Relaxed structures from a DFT study of the reaction O-H* + TiCl4 → O-TiCl3* + HCl (first ligand exchange) on Ge(100)-(2×1), with one OH and one H on each dimer, and every OH on the same side of the row

They can include metastable forms and reference structures, such as a clean host or a free molecule. Learned potentials proposed many of the starting structures, and made any amorphous part.

A slab (Cl4Ge56H24O4Ti), relaxed in r2SCAN+rVV10 with the first 32 atoms held:
89
Lattice="11.3135 0 0 0 11.3135 0 0 0 27.5" pbc="T T F"
H 3.679 0.85 6.012
H 9.329 0.845 6
H 4.81 1.982 6.005
H 10.466 1.981 6.005
H 0.845 3.673 6
H 6.507 3.678 6.011
H 1.98 4.81 6.005
H 7.639 4.811 6.005
H 3.673 6.502 6
H 9.335 6.507 6.012
H 4.809 7.637 6.005
H 10.467 7.639 6.005
H 0.85 9.335 6.012
H 6.502 9.33 6
H 1.982 10.467 6.005
H 7.637 10.466 6.005
Ge 2.828 0 6.94
Ge 8.485 0 6.94
Ge 0 2.828 6.94
Ge 5.657 2.828 6.94
Ge 2.828 5.657 6.94
Ge 8.485 5.657 6.94
Ge 0 8.485 6.94
Ge 5.657 8.485 6.94
Ge 1.414 1.414 8.354
Ge 7.071 1.414 8.354
Ge 4.243 4.243 8.354
Ge 9.899 4.243 8.354
Ge 1.414 7.071 8.354
Ge 7.071 7.071 8.354
Ge 4.243 9.899 8.354
Ge 9.899 9.899 8.354
Ge 11.296 0.023 9.763
Ge 2.803 2.848 9.76
Ge 8.517 2.815 9.758
Ge 0.009 5.632 9.759
Ge 5.638 5.682 9.762
Ge 2.855 8.478 9.763
Ge 8.46 8.502 9.762
Ge 5.67 11.28 9.757
Ge 4.225 1.393 11.083
Ge 7.097 4.265 11.088
Ge 9.887 7.061 11.097
Ge 1.431 9.92 11.101
Ge 1.4 4.238 11.247
Ge 9.907 1.421 11.252
Ge 4.253 7.086 11.252
Ge 7.052 9.88 11.252
Ge 5.704 2.784 12.384
Ge 0.033 8.457 12.42
Ge 2.815 0.025 12.52
Ge 8.465 5.687 12.517
Ge 11.31 2.836 12.734
Ge 2.816 5.673 12.669
Ge 8.479 11.301 12.667
Ge 5.645 8.486 12.758
Ge 4.33 4.142 13.847
Ge 9.984 9.811 13.903
Ge 7.004 1.46 13.982
Ge 9.822 4.327 14.034
Ge 1.348 7.14 14.013
Ge 1.461 1.37 14.106
Ge 7.134 7.032 14.131
Ge 4.144 9.973 14.059
Ge 3.448 2.344 15.219
Ge 6.18 5.013 15.17
Ge 5.163 0.512 15.284
Ge 7.987 3.284 15.268
Ge 10.82 6.168 15.294
Ge 9.108 8.002 15.277
Ge 2.268 9.006 15.298
Ge 0.469 10.754 15.256
H 5.546 0.206 16.738
H 8.294 2.894 16.716
H 11.218 5.815 16.733
O 3.37 3.252 16.803
H 2.571 8.63 16.751
O 5.434 5.203 16.875
O 8.999 8.832 16.871
O 11.205 11.159 16.898
H 4.669 4.593 16.996
Cl 5.471 8.212 17.03
H 10.514 10.53 17.156
H 3.072 2.738 17.561
H 8.722 8.232 17.577
Cl 8.067 5.804 17.932
Ti 5.964 6.524 18.388
Cl 4.321 5.503 19.486
Cl 6.624 7.76 20.107

A slab (Cl4Ge56H24O4Ti), relaxed in r2SCAN+rVV10 with the first 32 atoms held:
89
Lattice="11.3135 0 0 0 11.3135 0 0 0 27.5" pbc="T T F"
H 3.679 0.85 6.012
H 9.329 0.845 6
H 4.81 1.982 6.005
H 10.466 1.981 6.005
H 0.845 3.673 6
H 6.507 3.678 6.011
H 1.98 4.81 6.005
H 7.639 4.811 6.005
H 3.673 6.502 6
H 9.335 6.507 6.012
H 4.809 7.637 6.005
H 10.467 7.639 6.005
H 0.85 9.335 6.012
H 6.502 9.33 6
H 1.982 10.467 6.005
H 7.637 10.466 6.005
Ge 2.828 0 6.94
Ge 8.485 0 6.94
Ge 0 2.828 6.94
Ge 5.657 2.828 6.94
Ge 2.828 5.657 6.94
Ge 8.485 5.657 6.94
Ge 0 8.485 6.94
Ge 5.657 8.485 6.94
Ge 1.414 1.414 8.354
Ge 7.071 1.414 8.354
Ge 4.243 4.243 8.354
Ge 9.899 4.243 8.354
Ge 1.414 7.071 8.354
Ge 7.071 7.071 8.354
Ge 4.243 9.899 8.354
Ge 9.899 9.899 8.354
Ge 11.294 0.025 9.763
Ge 2.806 2.844 9.763
Ge 8.512 2.819 9.759
Ge 0.015 5.623 9.758
Ge 5.637 5.681 9.763
Ge 2.859 8.474 9.758
Ge 8.461 8.506 9.76
Ge 5.663 11.289 9.763
Ge 4.226 1.404 11.106
Ge 7.086 4.259 11.094
Ge 9.884 7.051 11.082
Ge 1.439 9.921 11.089
Ge 7.058 9.894 11.248
Ge 9.906 1.429 11.25
Ge 1.403 4.225 11.253
Ge 4.247 7.081 11.251
Ge 5.696 2.798 12.422
Ge 0.05 8.439 12.388
Ge 2.798 0.028 12.528
Ge 8.467 5.681 12.504
Ge 8.475 0.014 12.671
Ge 11.304 2.83 12.75
Ge 2.827 5.648 12.673
Ge 5.65 8.494 12.734
Ge 9.997 9.803 13.848
Ge 4.341 4.159 13.902
Ge 7.009 1.482 14.02
Ge 9.808 4.328 14.039
Ge 1.352 7.121 13.992
Ge 4.166 9.988 14.039
Ge 1.462 1.374 14.145
Ge 7.115 7.016 14.093
Ge 9.085 8.004 15.2
Ge 0.521 10.659 15.214
Ge 5.158 0.52 15.301
Ge 3.441 2.358 15.264
Ge 7.958 3.341 15.296
Ge 6.143 5.087 15.267
Ge 10.813 6.178 15.286
Ge 2.34 8.942 15.278
H 5.546 0.167 16.743
H 8.324 2.956 16.736
H 11.185 5.844 16.737
H 2.666 8.559 16.723
O 3.292 3.203 16.848
O 8.897 8.926 16.763
O 5.563 5.493 16.906
H 10.191 10.189 16.871
O 11.018 10.735 16.895
H 4.857 4.878 17.157
H 2.978 2.609 17.543
H 8.803 8.377 17.55
Cl 2.249 0.308 17.803
Cl 0.195 8.569 18.918
Ti 0.407 10.772 18.873
Cl 9.827 0.498 19.331
Cl 1.345 11.041 20.855

A slab (Cl4Ge56H24O4Ti), relaxed in r2SCAN+rVV10 with the first 32 atoms held:
89
Lattice="11.3135 0 0 0 11.3135 0 0 0 27.5" pbc="T T F"
H 3.679 0.85 6.012
H 9.329 0.845 6
H 4.81 1.982 6.005
H 10.466 1.981 6.005
H 0.845 3.673 6
H 6.507 3.678 6.012
H 1.98 4.81 6.005
H 7.639 4.811 6.005
H 3.673 6.502 6
H 9.335 6.507 6.012
H 4.809 7.637 6.005
H 10.467 7.639 6.005
H 0.85 9.335 6.012
H 6.502 9.33 6
H 1.982 10.467 6.005
H 7.637 10.466 6.005
Ge 2.828 0 6.94
Ge 8.485 0 6.94
Ge 0 2.828 6.94
Ge 5.657 2.828 6.94
Ge 2.828 5.657 6.94
Ge 8.485 5.657 6.94
Ge 0 8.485 6.94
Ge 5.657 8.485 6.94
Ge 1.414 1.414 8.354
Ge 7.071 1.414 8.354
Ge 4.243 4.243 8.354
Ge 9.899 4.243 8.354
Ge 1.414 7.071 8.354
Ge 7.071 7.071 8.354
Ge 4.243 9.899 8.354
Ge 9.899 9.899 8.354
Ge 11.296 0.024 9.759
Ge 2.807 2.849 9.758
Ge 8.514 2.816 9.762
Ge 0.009 5.634 9.764
Ge 5.637 5.679 9.761
Ge 2.853 8.474 9.764
Ge 8.46 8.502 9.758
Ge 5.671 11.281 9.758
Ge 4.23 1.398 11.084
Ge 7.086 4.258 11.095
Ge 9.881 7.065 11.1
Ge 1.424 9.918 11.097
Ge 9.913 1.423 11.25
Ge 1.417 4.245 11.245
Ge 7.056 9.877 11.249
Ge 4.244 7.072 11.25
Ge 5.682 2.796 12.41
Ge 0.025 8.465 12.424
Ge 2.813 0.025 12.503
Ge 8.46 5.681 12.516
Ge 0.017 2.839 12.721
Ge 2.817 5.672 12.696
Ge 5.643 8.472 12.74
Ge 8.489 11.297 12.662
Ge 4.328 4.153 13.919
Ge 9.986 9.82 13.919
Ge 7.017 1.455 13.966
Ge 9.853 4.336 14.012
Ge 1.343 7.161 14.022
Ge 4.145 9.964 14.025
Ge 1.47 1.368 14.098
Ge 7.116 7.018 14.133
Ge 3.47 2.294 15.226
Ge 8.031 3.276 15.228
Ge 6.21 4.979 15.213
Ge 5.189 0.478 15.256
Ge 10.816 6.178 15.297
Ge 9.085 7.994 15.256
Ge 2.286 9.02 15.303
Ge 0.485 10.764 15.261
Cl 2.974 5.726 16.386
H 5.547 0.166 16.716
H 8.328 2.934 16.698
H 11.165 5.818 16.745
H 2.645 8.682 16.752
O 8.882 8.774 16.871
O 11.238 11.208 16.899
O 3.366 2.873 16.982
O 5.699 4.944 17.004
H 10.56 10.586 17.198
H 6.387 4.513 17.533
H 3.432 2.129 17.595
H 8.567 8.176 17.557
Ti 3.885 4.666 18.212
Cl 5.252 3.152 19.257
Cl 2.006 4.246 19.307
Cl 4.46 6.487 19.334

A slab (Cl4Ge56H24O4Ti), relaxed in r2SCAN+rVV10 with the first 32 atoms held:
89
Lattice="11.3135 0 0 0 11.3135 0 0 0 27.5" pbc="T T F"
H 3.678 0.85 6.012
H 9.329 0.845 6
H 4.81 1.982 6.005
H 10.466 1.981 6.005
H 0.845 3.673 6
H 6.507 3.678 6.011
H 1.98 4.81 6.005
H 7.639 4.81 6.005
H 3.673 6.502 6
H 9.335 6.507 6.012
H 4.809 7.638 6.005
H 10.467 7.639 6.005
H 0.85 9.335 6.012
H 6.502 9.33 6
H 1.982 10.467 6.005
H 7.637 10.466 6.005
Ge 2.828 0 6.94
Ge 8.485 0 6.94
Ge 0 2.828 6.94
Ge 5.657 2.828 6.94
Ge 2.828 5.657 6.94
Ge 8.485 5.657 6.94
Ge 0 8.485 6.94
Ge 5.657 8.485 6.94
Ge 1.414 1.414 8.354
Ge 7.071 1.414 8.354
Ge 4.243 4.243 8.354
Ge 9.899 4.243 8.354
Ge 1.414 7.071 8.354
Ge 7.071 7.071 8.354
Ge 4.243 9.899 8.354
Ge 9.899 9.899 8.354
Ge 11.289 0.019 9.761
Ge 8.495 2.804 9.758
Ge 2.81 2.854 9.763
Ge 0.026 5.648 9.763
Ge 5.632 5.674 9.762
Ge 2.841 8.451 9.757
Ge 8.469 8.507 9.763
Ge 5.688 11.3 9.758
Ge 4.27 1.436 11.09
Ge 7.06 4.232 11.099
Ge 9.915 7.092 11.102
Ge 1.396 9.876 11.085
Ge 9.885 1.411 11.247
Ge 1.424 4.257 11.252
Ge 4.225 7.053 11.252
Ge 7.078 9.905 11.251
Ge 8.52 5.629 12.424
Ge 2.875 11.268 12.387
Ge 5.64 2.857 12.519
Ge 11.301 8.509 12.521
Ge 8.482 0.007 12.735
Ge 11.301 2.844 12.671
Ge 5.652 8.472 12.668
Ge 2.818 5.657 12.757
Ge 1.5 1.313 13.851
Ge 7.154 6.983 13.909
Ge 6.996 1.496 14.038
Ge 9.834 4.312 14.019
Ge 4.178 9.945 13.986
Ge 4.306 4.203 14.132
Ge 1.316 7.143 14.062
Ge 9.947 9.853 14.106
Ge 3.35 2.186 15.173
Ge 0.618 10.828 15.221
Ge 5.158 0.456 15.275
Ge 7.992 3.339 15.3
Ge 6.278 5.172 15.282
Ge 10.753 6.18 15.304
Ge 8.953 7.928 15.26
Ge 2.336 8.996 15.29
H 5.459 0.074 16.726
H 8.384 2.992 16.742
H 2.713 8.696 16.747
O 0.53 0.419 16.804
H 11.046 5.814 16.762
O 2.608 2.377 16.881
O 6.17 5.997 16.878
O 8.381 8.336 16.904
H 1.845 1.768 17.004
Cl 2.637 5.381 17.014
H 7.69 7.709 17.168
H 5.897 5.395 17.583
H 0.217 11.219 17.558
Cl 5.236 2.977 17.947
Ti 3.133 3.706 18.389
Cl 1.49 2.692 19.493
Cl 3.789 4.966 20.095

A slab (Ge56H24O4), relaxed in r2SCAN+rVV10 with the first 32 atoms held:
84
Lattice="11.3135 0 0 0 11.3135 0 0 0 27.5" pbc="T T F"
H 3.678 0.85 6.012
H 9.329 0.845 6
H 4.81 1.982 6.005
H 10.466 1.981 6.005
H 0.845 3.673 6
H 6.507 3.678 6.011
H 1.98 4.81 6.005
H 7.639 4.81 6.005
H 3.673 6.502 6
H 9.335 6.507 6.012
H 4.809 7.638 6.005
H 10.467 7.639 6.005
H 0.85 9.335 6.012
H 6.502 9.33 6
H 1.982 10.467 6.005
H 7.637 10.466 6.005
Ge 2.828 0 6.94
Ge 8.485 0 6.94
Ge 0 2.828 6.94
Ge 5.657 2.828 6.94
Ge 2.828 5.657 6.94
Ge 8.485 5.657 6.94
Ge 0 8.485 6.94
Ge 5.657 8.485 6.94
Ge 1.414 1.414 8.354
Ge 7.071 1.414 8.354
Ge 4.243 4.243 8.354
Ge 9.899 4.243 8.354
Ge 1.414 7.071 8.354
Ge 7.071 7.071 8.354
Ge 4.243 9.899 8.354
Ge 9.899 9.899 8.354
Ge 11.292 0.02 9.761
Ge 8.502 2.806 9.76
Ge 2.808 2.85 9.76
Ge 0.023 5.639 9.759
Ge 5.635 5.678 9.761
Ge 2.845 8.463 9.76
Ge 8.464 8.507 9.76
Ge 5.679 11.297 9.76
Ge 4.25 1.422 11.092
Ge 7.068 4.24 11.092
Ge 9.907 7.079 11.091
Ge 1.412 9.898 11.093
Ge 9.894 1.41 11.249
Ge 1.415 4.244 11.249
Ge 4.237 7.067 11.249
Ge 7.071 9.902 11.249
Ge 8.506 5.643 12.443
Ge 2.848 11.3 12.445
Ge 5.657 2.834 12.476
Ge 0.001 8.489 12.475
Ge 8.482 0 12.714
Ge 11.31 2.828 12.695
Ge 2.825 5.656 12.715
Ge 5.653 8.485 12.694
Ge 1.495 1.336 13.966
Ge 6.995 1.486 14.02
Ge 4.308 4.175 14.035
Ge 9.833 4.311 14.012
Ge 7.153 6.994 13.962
Ge 1.339 7.142 14.019
Ge 9.964 9.831 14.032
Ge 4.176 9.967 14.013
Ge 6.223 5.139 15.238
Ge 9.01 7.934 15.248
Ge 0.562 10.793 15.239
Ge 5.142 0.508 15.279
Ge 3.354 2.277 15.251
Ge 7.977 3.339 15.274
Ge 10.798 6.166 15.279
Ge 2.319 8.995 15.275
H 5.504 0.14 16.726
H 8.343 2.986 16.725
H 11.16 5.798 16.726
H 2.684 8.641 16.725
O 0.248 0.144 16.886
O 2.9 2.792 16.912
O 5.918 5.812 16.884
O 8.55 8.448 16.908
H 2.23 2.202 17.278
H 7.877 7.859 17.269
H 5.408 5.209 17.435
H 11.017 10.866 17.417

A slab (Cl3Ge56H23O4Ti), relaxed in r2SCAN+rVV10 with the first 32 atoms held:
87
Lattice="11.3135 0 0 0 11.3135 0 0 0 27.5" pbc="T T F"
H 3.679 0.85 6.012
H 9.329 0.845 6
H 4.81 1.982 6.005
H 10.466 1.981 6.005
H 0.845 3.673 6
H 6.507 3.678 6.011
H 1.98 4.81 6.005
H 7.639 4.811 6.005
H 3.673 6.502 6
H 9.335 6.507 6.012
H 4.809 7.637 6.005
H 10.467 7.639 6.005
H 0.85 9.335 6.012
H 6.502 9.33 6
H 1.982 10.467 6.005
H 7.637 10.466 6.005
Ge 2.828 0 6.94
Ge 8.485 0 6.94
Ge 0 2.828 6.94
Ge 5.657 2.828 6.94
Ge 2.828 5.657 6.94
Ge 8.485 5.657 6.94
Ge 0 8.485 6.94
Ge 5.657 8.485 6.94
Ge 1.414 1.414 8.354
Ge 7.071 1.414 8.354
Ge 4.243 4.243 8.354
Ge 9.899 4.243 8.354
Ge 1.414 7.071 8.354
Ge 7.071 7.071 8.354
Ge 4.243 9.899 8.354
Ge 9.899 9.899 8.354
Ge 11.292 0.022 9.763
Ge 2.805 2.848 9.759
Ge 8.51 2.811 9.76
Ge 0.011 5.638 9.76
Ge 5.638 5.677 9.761
Ge 2.849 8.472 9.763
Ge 8.464 8.507 9.761
Ge 5.678 11.287 9.757
Ge 4.244 1.41 11.082
Ge 7.084 4.251 11.092
Ge 9.886 7.066 11.099
Ge 1.415 9.907 11.101
Ge 1.399 4.235 11.242
Ge 4.247 7.078 11.246
Ge 9.898 1.413 11.255
Ge 7.074 9.901 11.253
Ge 5.688 2.8 12.43
Ge 2.832 0.012 12.474
Ge 8.475 5.666 12.491
Ge 0.006 8.471 12.456
Ge 8.48 0.008 12.716
Ge 11.295 2.835 12.721
Ge 2.822 5.65 12.67
Ge 5.67 8.485 12.711
Ge 4.324 4.158 13.913
Ge 1.489 1.374 14.04
Ge 7.003 1.494 14.037
Ge 9.808 4.313 14.037
Ge 1.343 7.112 13.996
Ge 9.95 9.801 14.001
Ge 4.191 9.982 14.004
Ge 7.135 7.014 14.061
Ge 3.403 2.335 15.242
Ge 6.129 5.121 15.241
Ge 2.371 8.938 15.246
Ge 0.604 10.689 15.151
Ge 5.139 0.522 15.288
Ge 7.93 3.377 15.293
Ge 10.823 6.145 15.289
Ge 9.066 7.916 15.303
H 5.48 0.15 16.737
H 8.266 3.05 16.749
H 11.207 5.802 16.733
H 2.674 8.631 16.718
O 3.164 3.03 16.883
O 5.554 5.563 16.875
O 0.211 11.033 16.914
O 8.804 8.264 17.033
H 4.876 4.941 17.172
H 8.438 9.144 17.186
H 2.311 2.802 17.274
Cl 8.488 0.251 17.641
Cl 11.156 2.739 17.668
Ti 10.639 0.614 18.082
Cl 11.217 0.001 20.102

A slab (Cl3Ge56H23O4Ti), relaxed in r2SCAN+rVV10 with the first 32 atoms held:
87
Lattice="11.3135 0 0 0 11.3135 0 0 0 27.5" pbc="T T F"
H 3.679 0.85 6.012
H 9.329 0.845 6
H 4.81 1.982 6.005
H 10.466 1.981 6.005
H 0.845 3.673 6
H 6.507 3.678 6.011
H 1.98 4.81 6.005
H 7.639 4.811 6.005
H 3.673 6.502 6
H 9.335 6.507 6.012
H 4.809 7.637 6.005
H 10.467 7.639 6.005
H 0.85 9.335 6.012
H 6.502 9.33 6
H 1.982 10.467 6.005
H 7.637 10.466 6.005
Ge 2.828 0 6.94
Ge 8.485 0 6.94
Ge 0 2.828 6.94
Ge 5.657 2.828 6.94
Ge 2.828 5.657 6.94
Ge 8.485 5.657 6.94
Ge 0 8.485 6.94
Ge 5.657 8.485 6.94
Ge 1.414 1.414 8.354
Ge 7.071 1.414 8.354
Ge 4.243 4.243 8.354
Ge 9.899 4.243 8.354
Ge 1.414 7.071 8.354
Ge 7.071 7.071 8.354
Ge 4.243 9.899 8.354
Ge 9.899 9.899 8.354
Ge 11.293 0.021 9.759
Ge 8.501 2.802 9.756
Ge 2.807 2.85 9.76
Ge 0.027 5.641 9.76
Ge 5.638 5.68 9.761
Ge 2.844 8.462 9.761
Ge 8.462 8.503 9.761
Ge 5.68 11.298 9.761
Ge 4.245 1.422 11.092
Ge 7.068 4.234 11.087
Ge 9.908 7.078 11.091
Ge 1.412 9.9 11.092
Ge 9.891 1.408 11.247
Ge 7.063 9.891 11.25
Ge 1.422 4.249 11.252
Ge 4.247 7.075 11.25
Ge 8.523 5.617 12.437
Ge 2.866 11.282 12.445
Ge 5.643 2.848 12.476
Ge 11.299 8.507 12.475
Ge -0.001 2.827 12.684
Ge 2.835 5.673 12.715
Ge 5.649 8.486 12.719
Ge 8.463 11.312 12.704
Ge 1.507 1.341 13.927
Ge 7.172 6.971 13.944
Ge 6.972 1.481 13.995
Ge 9.849 4.294 14.026
Ge 1.338 7.16 13.996
Ge 4.298 4.183 14.065
Ge 9.956 9.864 14.051
Ge 4.177 9.968 14.058
Ge 6.291 5.07 15.222
Ge 9.061 7.89 15.21
Ge 0.574 10.826 15.229
Ge 5.137 0.528 15.302
Ge 3.332 2.275 15.26
Ge 8.021 3.261 15.289
Ge 10.855 6.135 15.286
Ge 2.29 9.005 15.283
H 5.524 0.209 16.748
H 8.351 2.813 16.709
H 11.286 5.807 16.714
H 2.563 8.647 16.747
O 0.314 0.246 16.855
O 2.79 2.771 16.89
H 5.101 6.198 16.924
O 8.458 8.196 16.899
O 5.957 5.74 16.958
Cl 5.438 8.505 17.043
H 2.116 2.163 17.223
H 11.261 10.943 17.498
Ti 7.266 7.234 17.771
Cl 8.601 5.39 17.941
Cl 7.227 7.854 19.876

A slab (Cl3Ge56H23O4Ti), relaxed in r2SCAN+rVV10 with the first 32 atoms held:
87
Lattice="11.3135 0 0 0 11.3135 0 0 0 27.5" pbc="T T F"
H 3.679 0.85 6.012
H 9.329 0.845 6
H 4.81 1.982 6.005
H 10.466 1.981 6.005
H 0.845 3.673 6
H 6.507 3.678 6.012
H 1.98 4.81 6.005
H 7.639 4.811 6.005
H 3.673 6.502 6
H 9.335 6.507 6.012
H 4.809 7.637 6.005
H 10.467 7.639 6.005
H 0.85 9.335 6.012
H 6.502 9.33 6
H 1.982 10.467 6.005
H 7.637 10.466 6.005
Ge 2.828 0 6.94
Ge 8.485 0 6.94
Ge 0 2.828 6.94
Ge 5.657 2.828 6.94
Ge 2.828 5.657 6.94
Ge 8.485 5.657 6.94
Ge 0 8.485 6.94
Ge 5.657 8.485 6.94
Ge 1.414 1.414 8.354
Ge 7.071 1.414 8.354
Ge 4.243 4.243 8.354
Ge 9.899 4.243 8.354
Ge 1.414 7.071 8.354
Ge 7.071 7.071 8.354
Ge 4.243 9.899 8.354
Ge 9.899 9.899 8.354
Ge 11.291 0.017 9.759
Ge 8.499 2.799 9.759
Ge 2.811 2.852 9.759
Ge 0.03 5.643 9.76
Ge 5.635 5.676 9.761
Ge 2.841 8.46 9.762
Ge 8.463 8.507 9.758
Ge 5.679 11.304 9.763
Ge 4.251 1.432 11.099
Ge 7.059 4.228 11.091
Ge 9.913 7.086 11.086
Ge 1.406 9.895 11.097
Ge 9.889 1.4 11.246
Ge 1.431 4.253 11.249
Ge 4.241 7.069 11.249
Ge 7.063 9.895 11.246
Ge 8.517 5.628 12.412
Ge 2.862 11.287 12.433
Ge 5.64 2.854 12.508
Ge 11.296 8.503 12.496
Ge 0.01 2.82 12.663
Ge 2.841 5.667 12.733
Ge 5.64 8.492 12.701
Ge 8.466 11.303 12.716
Ge 1.508 1.341 13.918
Ge 7.163 6.987 13.921
Ge 6.973 1.465 14.016
Ge 9.856 4.295 13.972
Ge 1.348 7.159 14.017
Ge 4.168 9.971 14.039
Ge 4.293 4.188 14.115
Ge 9.951 9.858 14.082
Ge 8.029 3.289 15.236
Ge 6.314 5.106 15.211
Ge 9.054 7.852 15.199
Ge 0.58 10.833 15.233
Ge 5.13 0.509 15.311
Ge 3.324 2.258 15.279
Ge 10.844 6.116 15.26
Ge 2.295 9.015 15.291
Cl 5.456 8.24 16.555
H 8.37 2.991 16.705
H 11.155 5.77 16.72
H 5.506 0.15 16.752
H 2.585 8.68 16.756
O 0.352 0.278 16.854
O 2.757 2.69 16.917
O 8.498 7.998 16.925
O 6.333 5.626 17.022
H 2.065 2.078 17.203
H 0.029 10.979 17.523
H 6.708 4.912 17.563
Ti 7.16 7.407 17.886
Cl 8.153 5.778 19.16
Cl 6.842 8.857 19.526

A slab (Cl3Ge56H23O4Ti), relaxed in r2SCAN+rVV10 with the first 32 atoms held:
87
Lattice="11.3135 0 0 0 11.3135 0 0 0 27.5" pbc="T T F"
H 3.678 0.85 6.012
H 9.329 0.845 6
H 4.81 1.982 6.005
H 10.466 1.981 6.005
H 0.845 3.673 6
H 6.507 3.678 6.011
H 1.98 4.81 6.005
H 7.639 4.81 6.005
H 3.673 6.502 6
H 9.335 6.507 6.012
H 4.809 7.638 6.005
H 10.467 7.639 6.005
H 0.85 9.335 6.012
H 6.502 9.33 6
H 1.982 10.467 6.005
H 7.637 10.466 6.005
Ge 2.828 0 6.94
Ge 8.485 0 6.94
Ge 0 2.828 6.94
Ge 5.657 2.828 6.94
Ge 2.828 5.657 6.94
Ge 8.485 5.657 6.94
Ge 0 8.485 6.94
Ge 5.657 8.485 6.94
Ge 1.414 1.414 8.354
Ge 7.071 1.414 8.354
Ge 4.243 4.243 8.354
Ge 9.899 4.243 8.354
Ge 1.414 7.071 8.354
Ge 7.071 7.071 8.354
Ge 4.243 9.899 8.354
Ge 9.899 9.899 8.354
Ge 11.292 0.016 9.76
Ge 8.5 2.799 9.758
Ge 2.812 2.853 9.76
Ge 0.03 5.642 9.76
Ge 5.636 5.677 9.761
Ge 2.84 8.459 9.763
Ge 8.464 8.507 9.759
Ge 5.677 11.304 9.764
Ge 4.251 1.434 11.105
Ge 7.061 4.226 11.093
Ge 9.913 7.086 11.086
Ge 1.404 9.894 11.101
Ge 9.889 1.4 11.247
Ge 7.063 9.894 11.247
Ge 1.431 4.253 11.25
Ge 4.243 7.071 11.25
Ge 8.52 5.626 12.414
Ge 2.86 11.289 12.439
Ge 5.642 2.855 12.514
Ge 11.295 8.501 12.5
Ge 0.01 2.819 12.666
Ge 2.842 5.667 12.735
Ge 5.64 8.493 12.704
Ge 8.466 11.302 12.718
Ge 1.506 1.343 13.929
Ge 7.164 6.986 13.92
Ge 6.975 1.463 14.022
Ge 9.856 4.292 13.976
Ge 1.348 7.158 14.021
Ge 4.169 9.972 14.044
Ge 4.296 4.191 14.122
Ge 9.95 9.854 14.087
Ge 8.029 3.289 15.243
Ge 6.318 5.109 15.22
Ge 9.05 7.849 15.206
Ge 0.576 10.832 15.24
Ge 5.129 0.509 15.319
Ge 3.326 2.264 15.287
Ge 10.843 6.116 15.264
Ge 2.294 9.016 15.296
Cl 5.426 8.223 16.559
H 8.364 3.003 16.716
H 11.155 5.769 16.723
H 5.503 0.152 16.761
H 2.572 8.687 16.765
O 0.344 0.265 16.867
O 2.77 2.703 16.927
O 8.489 7.979 16.932
O 6.36 5.635 17.026
H 2.087 2.087 17.227
H 0.02 10.959 17.53
H 6.722 4.921 17.575
Ti 7.138 7.445 17.905
Cl 8.039 5.854 19.281
Cl 6.845 8.991 19.466

A slab (Cl3Ge56H23O4Ti), relaxed in r2SCAN+rVV10 with the first 32 atoms held:
87
Lattice="11.3135 0 0 0 11.3135 0 0 0 27.5" pbc="T T F"
H 3.678 0.85 6.012
H 9.329 0.845 6
H 4.81 1.982 6.005
H 10.466 1.981 6.005
H 0.845 3.673 6
H 6.507 3.678 6.011
H 1.98 4.81 6.005
H 7.639 4.81 6.005
H 3.673 6.502 6
H 9.335 6.507 6.012
H 4.809 7.638 6.005
H 10.467 7.639 6.005
H 0.85 9.335 6.012
H 6.502 9.33 6
H 1.982 10.467 6.005
H 7.637 10.466 6.005
Ge 2.828 0 6.94
Ge 8.485 0 6.94
Ge 0 2.828 6.94
Ge 5.657 2.828 6.94
Ge 2.828 5.657 6.94
Ge 8.485 5.657 6.94
Ge 0 8.485 6.94
Ge 5.657 8.485 6.94
Ge 1.414 1.414 8.354
Ge 7.071 1.414 8.354
Ge 4.243 4.243 8.354
Ge 9.899 4.243 8.354
Ge 1.414 7.071 8.354
Ge 7.071 7.071 8.354
Ge 4.243 9.899 8.354
Ge 9.899 9.899 8.354
Ge 11.292 0.02 9.764
Ge 2.807 2.848 9.759
Ge 8.508 2.802 9.759
Ge 0.024 5.635 9.756
Ge 5.637 5.676 9.76
Ge 2.84 8.47 9.764
Ge 8.465 8.509 9.758
Ge 5.676 11.299 9.76
Ge 4.246 1.423 11.096
Ge 7.072 4.234 11.085
Ge 9.906 7.074 11.081
Ge 1.407 9.904 11.109
Ge 1.409 4.234 11.247
Ge 4.235 7.07 11.241
Ge 7.079 9.912 11.245
Ge 9.9 1.409 11.258
Ge 8.512 5.636 12.431
Ge 2.839 0.003 12.469
Ge 5.666 2.827 12.471
Ge 11.302 8.483 12.477
Ge 8.483 0.008 12.729
Ge 11.307 2.827 12.717
Ge 2.823 5.647 12.693
Ge 5.659 8.493 12.673
Ge 7.152 6.997 13.925
Ge 1.497 1.357 14.027
Ge 7.001 1.497 14.038
Ge 4.3 4.169 14.006
Ge 9.824 4.314 14.023
Ge 1.334 7.117 13.999
Ge 4.199 9.974 14.001
Ge 9.936 9.806 14.051
Ge 6.195 5.165 15.199
Ge 2.375 8.937 15.246
Ge 0.611 10.694 15.175
Ge 5.159 0.502 15.293
Ge 3.395 2.28 15.285
Ge 7.946 3.38 15.276
Ge 10.799 6.164 15.284
Ge 8.985 7.9 15.267
H 5.501 0.123 16.738
H 8.262 3.094 16.744
H 11.172 5.814 16.73
H 2.685 8.628 16.716
O 5.901 5.864 16.835
O 8.456 8.299 16.927
O 0.277 11.072 16.937
O 3.118 2.76 16.986
H 2.177 2.803 17.206
H 7.744 7.705 17.203
H 5.44 5.25 17.418
Cl 8.543 0.304 17.536
Cl 11.138 2.813 17.567
Ti 10.647 0.685 18.045
Cl 11.147 0.168 20.116
